DFT results

Q: What does r2SCAN give for an O atom (bonded to 4 Zn; 3.05 Å from the defect) at an O vacancy (charge 0; the missing O was bonded to 1 In and 3 Zn; nearest metals Zn at 1.6 Å, Zn at 1.8 Å, Zn at 1.8 Å, In at 2.6 Å and Zn at 3.1 Å) in amorphous indium zinc oxide with an atomic In:Zn ratio of 1:3 (remark: such values missed their lab check; a learned potential made the glass)?
A: The ¹⁷O quadrupolar coupling constant C_Q is -2.26 MHz and the η (EFG) is 0.64.

Task: estimate the r2SCAN result for an O atom (bonded to 3 In; to 4 In without the defect; 3.06 Å from the defect) at an O vacancy with one H 3.7 Å away (charge -1; as H on metal; the missing O was bonded to 2 In and 1 Ga; the metals nearest to the vacant site are In at 2.0 Å, In at 2.0 Å, In at 3.4 Å, In at 3.4 Å and In at 3.5 Å) in amorphous indium gallium oxide with an atomic In:Ga ratio of 3:1 (remark: such values missed their lab check; a learned potential made the glass; metals trap two of the electrons, and in HSE06 such forms are almost never as stable as charge +1).
Answer: ¹⁷O quadrupolar coupling constant C_Q 4.46 MHz and η (EFG) 0.25

Q: What does LAK on r2SCAN geometries give for an O atom (bonded to 3 In and 1 Zn; 3.78 Å from the defect) at interstitial H (charge -1; as H on metal; nearest metals Zn at 1.6 Å, In at 1.9 Å, In at 2.3 Å, Zn at 3.0 Å and Zn at 3.5 Å) in non-crystalline In–Ga–Zn oxide with [In]:[Ga]:[Zn] = 3:1:1 (remark: such values missed their lab check; a learned potential made the glass; usually not the lowest form at this charge)?
A: The ¹⁷O quadrupolar coupling constant C_Q is -1.56 MHz.

Task: estimate the LAK on r2SCAN geometries result for an O atom (bonded to 2 In and 2 Ga; 3.17 Å from the defect) at an O vacancy (charge +2; the missing O was bonded to 2 In, 1 Ga and 1 Zn; nearest metals In at 2.1 Å, Ga at 2.4 Å, In at 2.7 Å, Zn at 2.7 Å and In at 3.5 Å) in non-crystalline In–Ga–Zn oxide with [In]:[Ga]:[Zn] = 2:1:1 (remark: such values missed their lab check; a learned potential made the glass).
Answer: ¹⁷O quadrupolar coupling constant C_Q 2.58 MHz

Task: estimate the r2SCAN result for an O atom (bonded to 3 In and 1 Ga; 2.42 Å from the defect) at an O vacancy (charge 0; the missing O was bonded to 1 In and 2 Ga; nearest metals In at 1.5 Å, Ga at 1.8 Å, Ga at 2.5 Å, Ga at 3.0 Å and Ga at 3.6 Å) in amorphous indium gallium oxide with an atomic In:Ga ratio of 1:1 (remark: such values missed their lab check; a learned potential made the glass).
Answer: ¹⁷O quadrupolar coupling constant C_Q 1.90 MHz and η (EFG) 0.80

Q: What does HSE06 on r2SCAN geometries give for an O atom (bonded to 4 Zn; 3.85 Å from the defect) at interstitial H (charge +1; as a hydroxyl; nearest metals Zn at 2.4 Å, Zn at 2.4 Å, Zn at 2.5 Å, Zn at 2.6 Å and Zn at 2.8 Å) in amorphous gallium zinc oxide with an atomic Ga:Zn ratio of 1:5 (remark: such values missed their lab check; a learned potential made the glass; includes a lasting rearrangement of the glass)?
A: The ¹⁷O quadrupolar coupling constant C_Q is -1.73 MHz.

Q: What does r2SCAN with semicore states give for an O atom (bonded to 1 In and 2 Ga at 1.81 to 2.33 Å) in amorphous In-Ga-Zn oxide (In:Ga:Zn = 2:1:2) (defect-free, quenched sample 5) (remark: such values missed their lab check; a learned potential made the glass)?
A: The ¹⁷O quadrupolar coupling constant C_Q is 5.33 MHz.

Task: estimate the LAK on r2SCAN geometries result for an O atom (bonded to 1 In and 2 Zn; 3.01 Å from the defect) at an O vacancy (charge 0; the missing O was bonded to 2 In, 1 Ga and 1 Zn; nearest metals In at 1.8 Å, Zn at 1.9 Å, In at 2.3 Å, Zn at 3.2 Å and Ga at 3.2 Å) in non-crystalline In–Ga–Zn oxide with [In]:[Ga]:[Zn] = 1:3:2 (remark: such values missed their lab check; a learned potential made the glass; includes a lasting rearrangement of the glass).
Answer: ¹⁷O quadrupolar coupling constant C_Q 5.32 MHz

Task: estimate the HSE06 on r2SCAN geometries result for an O atom (bonded to 3 Ga; 3.85 Å from the defect) at an O vacancy (charge 0; the missing O was bonded to 2 Ga and 1 Zn; nearest metals Ga at 1.5 Å, Ga at 1.7 Å, Zn at 2.6 Å, Zn at 3.2 Å and Ga at 3.6 Å) in amorphous gallium zinc oxide with an atomic Ga:Zn ratio of 2:1 (remark: such values missed their lab check; a learned potential made the glass).
Answer: ¹⁷O quadrupolar coupling constant C_Q 5.47 MHz

Q: What does LAK on r2SCAN geometries give for an O atom (bonded to 2 Ga and 1 Zn at 1.84 to 2.03 Å) in amorphous gallium zinc oxide with an atomic Ga:Zn ratio of 1:1 (defect-free, quenched sample 8) (remark: such values missed their lab check; a learned potential made the glass)?
A: The ¹⁷O quadrupolar coupling constant C_Q is 5.11 MHz.

Task: estimate the LAK on r2SCAN geometries result for an O atom (bonded to 1 Ga and 2 Zn; 2.56 Å from the defect) at an O vacancy holding one H (charge +1; as H on metal; the missing O was bonded to 1 Ga and 3 Zn; nearest metals Ga at 1.7 Å, Zn at 2.2 Å, Zn at 2.3 Å, Zn at 2.6 Å and Zn at 3.4 Å) in amorphous gallium zinc oxide with an atomic Ga:Zn ratio of 1:2 (remark: such values missed their lab check; a learned potential made the glass).
Answer: ¹⁷O quadrupolar coupling constant C_Q 3.95 MHz

Task: estimate the r2SCAN result for an O atom (bonded to 3 In and 1 Ga; 3.48 Å from the defect) at an O vacancy (charge 0; the missing O was bonded to 1 In and 2 Ga; nearest metals Ga at 1.7 Å, Ga at 2.0 Å, In at 2.4 Å, In at 2.9 Å and Ga at 3.7 Å) in amorphous indium gallium oxide with an atomic In:Ga ratio of 2:1 (remark: such values missed their lab check; a learned potential made the glass; it may ionize in a larger cell; the sign means little, as η is near 1).
Answer: ¹⁷O quadrupolar coupling constant C_Q 1.58 MHz and η (EFG) 0.99